Computed values

## SnSe₃ (space group P2₁/m)
r²SCAN results
volume: 29 Å³/atom

## Bi₂Sb₄STe₈ (space group Cm)
r2SCAN+rVV10 results
volume: 33 Å³/atom

## Al₂BNAs₂ (space group Cm)
HSE results
volume: 15 Å³/atom

## Y₅Bi₄Te (space group I4/m)
r²SCAN results
volume: 31 Å³/atom

## CsPS3 (space group Immm)
HSE results
volume: 33 Å³/atom

## HfMoSi₄ (space group P4/mmm)
MACE-MPA-0 (machine-learned potential) results
volume: 14 Å³/atom

## Ti₂Pd₂GaBi (space group I-42d)
r2SCAN+D3(BJ) results
volume: 19 Å³/atom

## AlB3N4 (space group R3m)
r²SCAN results
volume: 7 Å³/atom